CuAlBr4 (P-42c), O on Br's site | r²SCAN+rVV10 with HSE06 band edges | zero phonon line (electron capture at charge 0): 2.35 eV | relaxation energy (electron capture at charge 0): 0.39 eV | mean phonon energy (electron capture at charge 0): 43 meV | classical barrier to nonradiative capture (electron capture at charge 0): 2.49 eV | emission peak if radiative (electron capture at charge 0): 1.97 eV | emission width at 300 K (electron capture at charge 0): 0.37 eV
ULi₄O₅ (I4/m, #87), point defect Ce_{Li} | r²SCAN with HSE06 band edges (remark: further charges may be stable) | zero phonon line (electron capture at charge +3): 2.04 eV | relaxation energy (electron capture at charge +3): 0.56 eV | mean phonon energy (electron capture at charge +3): 61 meV | lower bound on the Huang Rhys factor (electron capture at charge +3): 9.1 | classical barrier to nonradiative capture (electron capture at charge +3): 0.99 eV | emission peak if radiative (electron capture at charge +3): 1.48 eV
V₂TaC (Cmcm, #63), (100)-oriented surface, V2TaC termination above V2TaC | r²SCAN | work function: 3.68 eV
La2O3 (P-3m1), Cu migration by the interstitial mechanism, hexagonal, charge +1 | HSE | migration barrier (within the (0 0 1) plane): 0.30 eV